According to r2SCAN+rVV10, C7H12ClNO6 (space group P-1, No. 2) has an average partial charge on carbon by Bader partitioning of 0.45 e, an average partial charge on hydrogen by Bader partitioning of 0.51 e, an average partial charge on oxygen by Bader partitioning of -1.23 e, an average partial charge on nitrogen by Bader partitioning of -1.20 e and an average partial charge on chlorine by Bader partitioning of -0.74 e. According to r2SCAN meta-GGA, Ni12Fe3Ti (space group P4/mmm, No. 123) has an average partial charge on titanium by Bader partitioning of 1.45 e, an average partial charge on iron by Bader partitioning of 0.53 e and an average partial charge on nickel by Bader partitioning of -0.25 e. At the r2SCAN meta-GGA level, NiCu2Zn (space group P4/mmm) shows an average partial charge on nickel by Bader partitioning of -0.15 e, an average partial charge on copper by Bader partitioning of -0.06 e and an average partial charge on zinc by Bader partitioning of 0.27 e. At the r2SCAN meta-GGA level, Ru2MnV3 (space group P4/mmm, No. 123) shows an average partial charge on vanadium by Bader partitioning of 0.95 e, an average partial charge on manganese by Bader partitioning of -0.50 e and an average partial charge on ruthenium by Bader partitioning of -1.17 e. At the r2SCAN meta-GGA level, pyrite-type cobalt ditelluride shows an average partial charge on cobalt by Bader partitioning of 0.25 e and an average partial charge on tellurium by Bader partitioning of -0.13 e. At the r2SCAN meta-GGA level, Zr4InN3 (space group P63/mmc, No. 194) shows an average partial charge on indium by Bader partitioning of -0.92 e, an average partial charge on zirconium by Bader partitioning of 1.71 e and an average partial charge on nitrogen by Bader partitioning of -1.97 e. According to r2SCAN meta-GGA, MoCaSrBaO6 (space group F-43m, No. 216) has an average partial charge on barium by Bader partitioning of 1.60 e, an average partial charge on strontium by Bader partitioning of 1.67 e, an average partial charge on calcium by Bader partitioning of 1.55 e, an average partial charge on molybdenum by Bader partitioning of 2.90 e and an average partial charge on oxygen by Bader partitioning of -1.29 e. According to r2SCAN meta-GGA, Sr2Pt4Al3 (space group Cmce) has an average partial charge on strontium by Bader partitioning of 1.36 e, an average partial charge on platinum by Bader partitioning of -2.02 e and an average partial charge on aluminum by Bader partitioning of 1.79 e. According to r2SCAN meta-GGA, MgTi5Ga3 (space group P63/mcm) has an average partial charge on magnesium by Bader partitioning of 1.46 e, an average partial charge on titanium by Bader partitioning of 0.87 e and an average partial charge on gallium by Bader partitioning of -1.93 e. At the r2SCAN meta-GGA level, PtRhFeNb (space group Pmmm, No. 47) shows an average partial charge on niobium by Bader partitioning of 1.40 e, an average partial charge on iron by Bader partitioning of 0.35 e, an average partial charge on rhodium by Bader partitioning of -0.63 e and an average partial charge on platinum by Bader partitioning of -1.13 e. According to r2SCAN meta-GGA, Cu5Pt2Pd5 (space group C2/m, No. 12) has an average partial charge on palladium by Bader partitioning of -0.15 e, an average partial charge on platinum by Bader partitioning of -0.33 e and an average partial charge on copper by Bader partitioning of 0.29 e. According to r2SCAN meta-GGA, PdNi3CaB (space group P6/mmm, No. 191) has an average partial charge on calcium by Bader partitioning of 1.37 e, an average partial charge on nickel by Bader partitioning of -0.17 e, an average partial charge on palladium by Bader partitioning of -0.58 e and an average partial charge on boron by Bader partitioning of -0.27 e. According to r2SCAN meta-GGA, Al2GaIr2NiZr3 (space group Amm2, No. 38) has an average partial charge on zirconium by Bader partitioning of 1.67 e, an average partial charge on nickel by Bader partitioning of -2.29 e, an average partial charge on iridium by Bader partitioning of -2.66 e, an average partial charge on gallium by Bader partitioning of -0.18 e and an average partial charge on aluminum by Bader partitioning of 1.40 e. According to r2SCAN+rVV10, PaOBrCl (space group R3m, No. 160) has an average partial charge on protactinium by Bader partitioning of 2.55 e, an average partial charge on oxygen by Bader partitioning of -1.26 e, an average partial charge on bromine by Bader partitioning of -0.61 e and an average partial charge on chlorine by Bader partitioning of -0.68 e. At the r2SCAN+rVV10 level, Bi2SnBa2 (space group Cmc21, No. 36) shows an average partial charge on barium by Bader partitioning of 1.26 e, an average partial charge on tin by Bader partitioning of -0.17 e and an average partial charge on bismuth by Bader partitioning of -1.17 e. According to r2SCAN meta-GGA, SnPt2Y2 (space group Cmmm, No. 65) has an average partial charge on yttrium by Bader partitioning of 1.75 e, an average partial charge on platinum by Bader partitioning of -1.41 e and an average partial charge on tin by Bader partitioning of -0.68 e. According to r2SCAN+rVV10, AcCeK2Se4 (space group P2/m, No. 10) has an average partial charge on potassium by Bader partitioning of 0.80 e, an average partial charge on cerium by Bader partitioning of 1.83 e, an average partial charge on actinium by Bader partitioning of 1.99 e and an average partial charge on selenium by Bader partitioning of -1.36 e. At the r2SCAN meta-GGA level, Ga9Ir3Ca2 (space group C2/c, No. 15) shows an average partial charge on calcium by Bader partitioning of 1.35 e, an average partial charge on iridium by Bader partitioning of -1.49 e and an average partial charge on gallium by Bader partitioning of 0.20 e. According to r2SCAN meta-GGA, Ga5Au7 (space group P-1, No. 2) has an average partial charge on gold by Bader partitioning of -0.44 e and an average partial charge on gallium by Bader partitioning of 0.62 e. According to r2SCAN meta-GGA, PdIr4Sc5 (space group P4/mmm, No. 123) has an average partial charge on scandium by Bader partitioning of 1.62 e, an average partial charge on iridium by Bader partitioning of -1.70 e and an average partial charge on palladium by Bader partitioning of -1.34 e. According to r2SCAN+U, Np3RbCs4O12 (space group I4/mmm, No. 139) has an average partial charge on cesium by Bader partitioning of 0.86 e, an average partial charge on rubidium by Bader partitioning of 0.88 e, an average partial charge on neptunium by Bader partitioning of 2.86 e and an average partial charge on oxygen by Bader partitioning of -1.07 e. According to r2SCAN meta-GGA, NiAsTe (space group P21/c, No. 14) has an average partial charge on nickel by Bader partitioning of 0.11 e, an average partial charge on arsenic by Bader partitioning of -0.07 e and an average partial charge on tellurium by Bader partitioning of -0.03 e. According to r2SCAN+rVV10, PdSr2As2 (space group C2/m, No. 12) has an average partial charge on strontium by Bader partitioning of 1.41 e, an average partial charge on palladium by Bader partitioning of -0.64 e and an average partial charge on arsenic by Bader partitioning of -1.09 e. At the r2SCAN meta-GGA level, InPbAg2F8 (space group P-1, No. 2) shows an average partial charge on silver by Bader partitioning of 1.07 e, an average partial charge on lead by Bader partitioning of 1.64 e, an average partial charge on indium by Bader partitioning of 2.19 e and an average partial charge on fluorine by Bader partitioning of -0.75 e. According to r2SCAN meta-GGA, Cu5IrY6 (space group Cmmm, No. 65) has an average partial charge on yttrium by Bader partitioning of 1.54 e, an average partial charge on iridium by Bader partitioning of -2.39 e and an average partial charge on copper by Bader partitioning of -1.38 e. At the r2SCAN meta-GGA level, MnTiSi4 (space group P2, No. 3) shows an average partial charge on titanium by Bader partitioning of 1.21 e, an average partial charge on manganese by Bader partitioning of 0.33 e and an average partial charge on silicon by Bader partitioning of -0.38 e. According to r2SCAN meta-GGA, AlZn2Pt3 (space group Cmmm, No. 65) has an average partial charge on platinum by Bader partitioning of -1.15 e, an average partial charge on zinc by Bader partitioning of 0.63 e and an average partial charge on aluminum by Bader partitioning of 2.20 e. At the r2SCAN+U level, CuSbAsO6 (space group C2/c, No. 15) shows an average partial charge on copper by Bader partitioning of 1.36 e, an average partial charge on antimony by Bader partitioning of 3.07 e, an average partial charge on arsenic by Bader partitioning of 2.86 e and an average partial charge on oxygen by Bader partitioning of -1.21 e. According to r2SCAN meta-GGA, GaPt8Sr3 (space group R3m, No. 160) has an average partial charge on strontium by Bader partitioning of 1.40 e, an average partial charge on platinum by Bader partitioning of -0.58 e and an average partial charge on gallium by Bader partitioning of 0.48 e. According to r2SCAN meta-GGA, SnPd2Y2 (space group P4/mbm, No. 127) has an average partial charge on yttrium by Bader partitioning of 1.70 e, an average partial charge on palladium by Bader partitioning of -1.35 e and an average partial charge on tin by Bader partitioning of -0.71 e. According to r2SCAN+rVV10, ZrAgTlTe3 (space group P21/m, No. 11) has an average partial charge on thallium by Bader partitioning of 0.51 e, an average partial charge on silver by Bader partitioning of 0.03 e, an average partial charge on zirconium by Bader partitioning of 1.78 e and an average partial charge on tellurium by Bader partitioning of -0.77 e. According to r2SCAN meta-GGA, Sn2Pd2TiZr (space group Pm, No. 6) has an average partial charge on zirconium by Bader partitioning of 1.66 e, an average partial charge on titanium by Bader partitioning of 1.47 e, an average partial charge on palladium by Bader partitioning of -1.45 e and an average partial charge on tin by Bader partitioning of -0.11 e.